Calculated properties

| Crystal | Symmetry | Case | Functional | Remark | Result | experiment |
|---|---|---|---|---|---|---|
| monoclinic AlAs<sub>3</sub>Ga<sub>3</sub>Sb | No. 6 | - | DFT-LDA | - | calculated min. direct gap 0.205 eV | - |
| Zn2GeSiN4 | P21 | +2.25% shear strain between [001] and [010] | DFT (PBE) | - | calculated min. direct gap 2.822 eV | - |
| Mo2Ru3 | R-3m | +1% biaxial strain in the (10-10) plane | SevenNet-0 (machine-learned potential) | - | elastic strain energy -1.779 meV/atom; mean in-plane normal stress in the tension-positive convention -0.379 GPa | - |
| monoclinic SSeTeZn<sub>3</sub> | No. 8 | uniaxial strain ε = -2.4% along [010] | DFT (PBE) | - | longest Zn bond length in the first coordination shell 2.651 Å; mean ε<sub>trans</sub> 0.664 % | - |
| monoclinic As<sub>2</sub>Mn<sub>3</sub>P<sub>2</sub>W | No. 6 | +3.6% (001) biaxial strain, out-of-plane dimension fixed | DFT (PBEsol) | - | net spin moment 0.75 μ_B/atom | - |
| CrBr2 | C2/m | at 6 GPa | DFT-LDA | not the ground state; doubtful | largest single-site spin moment (m<sub>max</sub>) 3.260 μB | - |
| rhombohedral Mn<sub>3</sub>Pd<sub>5</sub>Sn<sub>2</sub> | No. 166 | - | DFT (PBE) | - | unit-cell edge length a 4.512 Å; c-axis length 55.55 Å | - |
| orthorhombic O<sub>4</sub>PbSr<sub>2</sub> | No. 55 | +1.5% strain along [100], no Poisson relaxation | DFT (PBEsol) | - | elastic strain energy 1.747 meV/atom; stress along the uniaxial loading direction (positive for tension) 2.696 GPa | - |
| MoReSe<sub>4</sub> | - | sheet, in the MoReS<sub>4</sub> lattice | WC | - | density of states N(E) averaged over approximately E<sub>F</sub> ± 0.2 eV 0.396 states/eV per atom | - |
| tsumoite (BiTe) | - | (0001) in-plane biaxial strain of +1.2% | PBE+D3(BJ) | - | perpendicular strain ε<sub>⊥</sub> along the (0001) normal -1.317 % | - |
| trigonal N<sub>2</sub>TaW | No. 156 | - | DFT (PBEsol) | doubtful: it includes the strain energy of another functional's geometry | ΔH<sub>f</sub> -0.98 eV per atom | - |
| trigonal Te<sub>2</sub>Zr | No. 164 | - | DFT (PBEsol) | - | mass density 6.731 g cm⁻³; mean nearest-neighbour distance 2.881 Å; unit-cell edge length a 3.872 Å; c-axis length 6.584 Å; mean Zr-site bond distance (CN = 6) 2.881 Å | density = 6.38 g/cm³, a = 3.95 Å (CdI2 type) |
| HfCo2PdSi4 | Pm | - | SevenNet-0 (machine-learned potential) | - | lowest optical phonon frequency at Γ (imaginary shown as negative) 77.31 cm-1 | - |
| HfZrRe2Si2 | P-62m | - | DFT (PBE) | - | density of states N(E) averaged over approximately E<sub>F</sub> ± 0.4 eV 0.261 states/eV per atom | - |
| tetragonal Ca<sub>2</sub>NbO<sub>6</sub>Sn | No. 87 | - | MACE-MPA-0 (machine-learned potential) | without LO-TO splitting | ω<sub>max</sub>(Γ) 621 cm-1 | - |
| rhombohedral Al<sub>3</sub>N<sub>8</sub>V<sub>3</sub> | No. 166 | (0001) in-plane biaxial strain of -3% | PET-MAD-S 1.6+D3(BJ) (machine-learned potential) | - | V/N 9.2 Å³ per atom | - |